| Crystal | System | Theory | Remark | Dissociation energy at 0 K [eV] |
|---|---|---|---|---|
| gas-phase reaction SnH2Br2⁻ → SnHBr2⁻ + H | - | ωB97M-V//ωB97X-D3(BJ) | not checked against measurements | 1.26 |
| the gas-phase dissociation AlMe2(NEt2)⁺ → AlMe(NEt2)⁺ + CH3 | - | ωB97M-V//ωB97X-D3(BJ) | not checked against measurements | 1.83 |
| gas-phase dissociation RhCp(cod)⁻ → Rh(cod) + Cp⁻ | cod: 1,5-cyclooctadiene | ωB97M-V//ωB97X-D3(BJ) | not checked against measurements; the ion is at best metastable | 1.88 |
| gas-phase dissociation Hf(MeCp)(NMe2)⁻ → Hf(MeCp)⁻ + NMe2 | - | ωB97M-V//ωB97X-D3(BJ) | not checked against measurements; a ground state's spin is unsure | 3.92 |
| the gas-phase dissociation RhFCl2⁻ → RhCl2⁻ + F | - | ωB97M-V//ωB97X-D3(BJ) | not checked against measurements; a ground state's spin is unsure | 3.36 |
| gas-phase dissociation CNMe⁻ (in loosely held pieces) → CN + CH3⁻ | parent molecule: methyl isocyanide | ωB97M-V//ωB97X-D3(BJ) | not checked against measurements; unsure, as CCSD(T) disagrees; the ion is at best metastable; a dipole-bound anion wouldn't show in this basis | 4.27 |
| the gas-phase dissociation BH3(OH2)⁺ → BH3⁺ + H2O | - | ωB97M-V//ωB97X-D3(BJ) | not checked against measurements | 2.89 |
| gas-phase dissociation SnCl2(NHMe2)⁻ → SnCl2⁻ + HNMe2 | - | ωB97M-V//ωB97X-D3(BJ) | not checked against measurements | 0.31 |
| ReO2H⁺ → O⁺ + Re(O)H in the gas phase | - | ωB97M-V//ωB97X-D3(BJ) | not checked against measurements; a ground state's spin is unsure | 10.91 |
| gas-phase dissociation Si(iPr)F3⁻ → Si(iPr)F2⁻ + F | - | ωB97M-V//ωB97X-D3(BJ) | not checked against measurements; the ion is at best metastable; a dipole-bound anion wouldn't show in this basis | 4.36 |
| reaction ZrOBr2⁺(g) → ZrOBr⁺(g) + Br(g) | - | ωB97M-V//ωB97X-D3(BJ) | not checked against measurements | 1.41 |
| reaction AlI2⁺(g) → AlI⁺(g) + I(g) | - | ωB97M-V//ωB97X-D3(BJ) | not checked against measurements | 3.07 |
| formation of the OH⁻ fragment ion from gas-phase Mo(OH)4⁻ by neutral loss of Mo(OH)3 | - | ωB97M-V//ωB97X-D3(BJ) | not checked against measurements; a ground state's spin is unsure | 2.73 |
| the gas-phase dissociation BF2Br⁺ → BFBr + F⁺ | - | ωB97M-V//ωB97X-D3(BJ) | not checked against measurements | 13.32 |
| gas-phase dissociation CuCp(C2Me2)⁺ → Cu(C2Me2)⁺ + Cp | C2Me2: 2-butyne | ωB97M-V//ωB97X-D3(BJ) | not checked against measurements | 2.23 |
| TeOF2⁺ → O⁺ + TeF2 in the gas phase | - | ωB97M-V//ωB97X-D3(BJ) | not checked against measurements | 7.00 |
| the gas-phase dissociation BiBr2⁻ → BiBr + Br⁻ | - | ωB97M-V//ωB97X-D3(BJ) | not checked against measurements | 1.44 |
| the gas-phase dissociation TiClBr2⁻ → TiBr2⁻ + Cl | - | ωB97M-V//ωB97X-D3(BJ) | not checked against measurements; a ground state's spin is unsure | 5.27 |
| the gas-phase dissociation CHFCl⁺ → CHCl⁺ + F | - | ωB97M-V//ωB97X-D3(BJ) | not checked against measurements | 5.62 |
| reaction SbBr2(NH2)⁺(g) → SbBr2⁺(g) + NH2(g) | - | ωB97M-V//ωB97X-D3(BJ) | not checked against measurements | 1.71 |
| gas-phase dissociation YH(OEt)2⁻ → YH(OEt) + OEt⁻ | - | ωB97M-V//ωB97X-D3(BJ) | not checked against measurements | 3.81 |
| gas-phase dissociation CrO2HEt⁻ (rearranged) → CrO2H⁻ + C2H5 | - | ωB97M-V//ωB97X-D3(BJ) | not checked against measurements; unsure, as CCSD(T) disagrees; the double hybrid and the other functionals disagree | 1.85 |
| gas-phase dissociation Pt(MeCp)Me2⁻ → Pt(MeCp)Me⁻ (rearranged) + CH3 | - | ωB97M-V//ωB97X-D3(BJ) | not checked against measurements | 2.67 |
| gas-phase reaction YH2(OH)⁻ → YH(OH)⁻ + H | - | ωB97M-V//ωB97X-D3(BJ) | not checked against measurements | 2.85 |